Calculated properties

r2SCAN+rVV10 gives single Pt atom on unsupported 1H-phase MoSe2 monolayer with a Mo vacancy and three of the Se atoms bonded to it also missing, cut from the upper face (adsorption site on approach from below) an electrons lost by Pt according to Bader charge analysis of -0.38 e, a Hirshfeld moment on Pt of 0.00 μB, a total magnetic moment of 0 μB, a shortest Pt–Se interatomic distance of 2.41 Å and a shortest Pt–Mo interatomic distance of 2.95 Å.